Calculated properties

In2GaAs3 [C2221], (110) surface, 17.0 Å film / GGA-PBEsol / average distance from each atom to its closest neighbor 2.558 Å / height difference between the highest and lowest nuclei in the film 15.60 Å / shortest interatomic distance d_min 2.466 Å
MgSc2Au4In [R-3m], (11-20) surface, 4.7 Å film / HSE / calculated energy band gap 0.00 eV
NiSi [Pmmn], C substituting for Si, 1 in 16 / PET-OMAD-S (machine-learned potential) / substitutional energy 3.71 eV
T′-La438, Zn at the Ni position (Zn_Ni) (site 1 of 2), 1 in every 6 substituted / vdW-DF-C09 (remark: doubtful: it includes the strain energy of another functional's geometry) / substitutional energy -0.48 eV